First-principles data

When PbSi5Sn2 in Pm (+1.2% (001) biaxial strain) is calculated with GFN1-xTB (tight binding), the strain energy is 2.536 meV/atom and the mean in-plane normal stress in the tension-positive convention is 1.323 GPa. When AgCrS2 in R3m (+0.75% uniaxial deformation along [1-100]) is calculated with SevenNet-0 (machine-learned potential), the strain energy is 0.202 meV/atom and the σ_uniaxial (tensile > 0) is 0.466 GPa. We ran MACE-MPA-0 (machine-learned potential) on rutile-type O2Si (uniaxial ε_[110] = -3.6%, ε⊥ = 0) and found that its strain energy is 21.06 meV/atom and its σ_uniaxial (tensile > 0) is -24.30 GPa. When FeGa2Te4 in P-42m (+1% biaxial strain in the (001) plane) is calculated with MACE-MPA-0 (machine-learned potential), the strain energy is 0.868 meV/atom and the mean in-plane normal stress in the tension-positive convention is 0.431 GPa.